Simulation summary

HfPd6Zn in P4/mmm; SevenNet-0 (machine-learned potential) (remark: without LO-TO splitting); ω<sub>max</sub>(Γ): 172 cm⁻¹